First-principles data

Within PBE+D4, orthorhombic AlAs₂Ga in Pmc2₁, #26 is found to have a calculated lowest direct band-gap energy E_dir of 1.060 eV.
Within LDA, cubic O₃TiY in Pm-3m, #221 (on the lattice of YAlO3) is found to have a D(E) averaged from about 0.2 eV below to about 0.2 eV above EF of 0.300 states/eV per atom.